Simulation summary

bare copper(111), reaction HfCp(NMe2)3 → C11H22HfN3* + H* (by C-H scission; HfCp(NMe2)3 = (cyclopentadienyl)tris(dimethylamido)hafnium) at a full inhibitor layer of pyrrole (bound by pyrrole → C4H4N* + ½ H2; 4.0 per nm²), in-plane cell area 1.48 nm², pressure of the gas 10 Pa | transition-state theory on optB88-vdW//r²SCAN+rVV10 (remark: not checked against measurements; a product has no bond to the surface, and might desorb; an unconfirmed saddle; the inhibitors move aside, over an unknown barrier; with estimated vibrations) | log kb (base 10, backward reaction, s⁻¹) at 250 °C: 6.3
pristine (100) surface of TiN, reaction [C6H5N]H* + MoCp2H2 → [C6H5N]MoH(C5H5)2* + H2 (MoCp2H2 = bis(cyclopentadienyl)dihydridomolybdenum) at a full inhibitor layer of aniline (bound by aniline → C6H6N* + ½ H2; 4.5 per nm²), less one molecule per cell,, in-plane cell area 1.78 nm², pressure of the gas 10 Pa | transition-state theory on optB88-vdW//r²SCAN+rVV10 (remark: not checked against measurements; a higher saddle may lie on the way; a spectator ligand has slipped on or left its metal; an unconfirmed saddle; other bonds change too; with estimated vibrations) | log kb (base 10, backward reaction, s⁻¹) at 250 °C: -4.5
bare W(110), reaction HfCp(NMe2)3 → C11H22HfN3* + H* (by C-H scission; HfCp(NMe2)3 = (cyclopentadienyl)tris(dimethylamido)hafnium) at a full inhibitor layer of acetylacetone (enol) (bound by Hacac → C5H7O2* + ½ H2; 2.7 per nm²), 1.48 nm² cell, gas at 10 Pa | transition-state theory on r²SCAN+rVV10 (remark: not checked against measurements; a product has no bond to the surface, and might desorb; with estimated vibrations) | log kb (base 10, backward reaction, s⁻¹) at 250 °C: 0.3
bare ruthenium(0001), reaction [C2H3O2]* + TiCl4 → Cl* + [C2H3O2]TiCl3* at a full inhibitor layer of acetic acid (bound by AcOH → C2H3O2* + ½ H2; 7.6 per nm²), in-plane cell area 1.57 nm², pressure of the gas 10 Pa | transition-state theory on r²SCAN+rVV10 (remark: not checked against measurements; a chelated product may be lower; a product has no bond to the surface, and might desorb; with estimated vibrations) | log kb (base 10, backward reaction, s⁻¹) at 250 °C: -8.5
amorphous HfO2 with 6.7 OH/nm², reaction Hf(NEtMe)4 → HfC12H32N4(H)* (in which the surface's O-H bond parts, with what it took from the surface in brackets; Hf(NEtMe)4 = tetrakis(ethylmethylamido)hafnium) at a full inhibitor layer of acetic acid (bound by AcOH + OH* → C2H3O2* + H2O; 6.7 per nm²), less one molecule per cell,, in-plane cell area 1.19 nm², pressure of the gas 10 Pa | transition-state theory on rev-vdW-DF2//r²SCAN+rVV10 (remark: not checked against measurements; one patch of a glass that a learned potential made; with estimated vibrations) | log kb (base 10, backward reaction, s⁻¹) at 250 °C: -1.9
bare Mo(110), reaction PhPO3H2 → C6H6O3P* + H* (by O-H scission; PhPO3H2 = phenylphosphonic acid), 1.12 nm² cell, gas at 10 Pa | transition-state theory on r²SCAN+rVV10 (remark: this method missed its lab check on sticking probabilities) | log kb (base 10, backward reaction, s⁻¹) at 250 °C: -5.8 | log10 of the reaction probability per surface collision at 250 °C: 0.0
amorphous Al2O3 with 7.2 OH/nm², reaction [C4H9O3P]H* + Mo(NtBu)2(NMe2)2 → [C4H9O3P]Mo(NtBu)2(NMe2)* + HNMe2 (Mo(NtBu)2(NMe2)2 = bis(tert-butylimido)bis(dimethylamido)molybdenum) at a full inhibitor layer of butylphosphonic acid (bound by BuPO3H2 + OH* → PC4H10O3* + H2O; 5.4 per nm²), in-plane cell area 1.11 nm², pressure of the gas 10 Pa | transition-state theory on ωB97M-V//r²SCAN+rVV10 (remark: not checked against measurements; a chelated product may be lower; one patch of a glass that a learned potential made; the reference layer relaxed to a lower form; the slab has a lower form; with estimated vibrations) | log kb (base 10, backward reaction, s⁻¹) at 250 °C: 7.9 | EA (Arrhenius) for volatile product desorption at 250 °C: 0.23 eV | log10[k_des(product) (s⁻¹)] at 250 °C: 11.3
amorphous Si3N4 with 4.3×10¹⁴ cm⁻² NH2 and 4.3×10¹⁴ cm⁻² NH, reaction N-H* + SiH3Cl → N-SiH3* + HCl, in-plane cell area 1.16 nm², pressure of the gas 10 Pa | transition-state theory on r²SCAN+rVV10 (remark: this method missed its lab check on sticking probabilities; its edge-sharing tetrahedra may be unusually reactive; one patch of a glass that a learned potential made; the adsorbed by-product has given its proton to another atom; the slab has a lower form) | log kb (base 10, backward reaction, s⁻¹) at 250 °C: 5.5
amorphous SiO2 with 4.1 OH/nm², reaction O-H* + Mo(PhEt)2 → O-Mo(PhEt)(PhEt·H)* (Mo(PhEt)2 = bis(ethylbenzene)molybdenum) at a full inhibitor layer of trimethoxy(propyl)silane (bound by Si(nPr)(OMe)3 + H* → SiC5H13O2* + CH4O; 2.8 per nm²), less one molecule per cell,, in-plane cell area 1.45 nm², pressure of the gas 10 Pa | transition-state theory on r²SCAN+rVV10 (remark: not checked against measurements; a spectator ligand has slipped on or left its metal; an unconfirmed saddle; one patch of a glass that a learned potential made; the slab has a lower form; with estimated vibrations) | log kb (base 10, backward reaction, s⁻¹) at 250 °C: 9.0
hydroxylated m-ZrO2(-111), bridging OH coverage 4.5 nm⁻², reaction MoCl5 → MoCl4* + Cl*, in-plane cell area 1.33 nm², pressure of the gas 10 Pa | transition-state theory on HSE06-D3(BJ)//r²SCAN+rVV10 (remark: r2SCAN+rVV10 missed its lab check on sticking probabilities; an unconfirmed saddle; other bonds change too; the saddle may be that of another motion; with estimated vibrations) | log kb (base 10, backward reaction, s⁻¹) at 250 °C: 6.1
Cu2O(100) with bridging OH at an areal density of 5.6/nm², standing in for copper's native oxide, reaction O-H* + WCl5 → O-WCl4* + HCl, in-plane cell area 1.43 nm², pressure of the gas 10 Pa | transition-state theory on r²SCAN+rVV10 (remark: this method missed its lab check on sticking probabilities; a lower, reacted state exists; with estimated vibrations) | log kb (base 10, backward reaction, s⁻¹) at 250 °C: 8.4 | log10 of the reaction probability per surface collision at 250 °C: 0.0